First-principles data

WC predicts that the (100) surface plane of SrScSb (strontium scandium antimonide) in P4/nmm, tetragonal (6.8 Å film) (remark: doubtful: it includes the strain energy of another functional's geometry) has a γ_surf of 0.96 J/m2.
DFT-r2SCAN predicts that the (001) surface plane of CaPdAs₂ (calcium palladium arsenide) in Cmcm, orthorhombic (4.6 Å film) has a γ_surf of 0.53 J/m2.
PET-OMat-S (machine-learned potential) predicts that the (010) surface plane of Co-Pd-Ni compound CoPdNi₃ in Cm, monoclinic (3.8 Å film) has a γ_surf of 2.10 J/m2.
PET-MAD-S 1.6 (machine-learned potential) predicts that the (110) surface plane of Mg-La-Pd compound Mg₂LaPd in Cmcm, orthorhombic (11.9 Å film) has a γ_surf of 1.05 J/m2.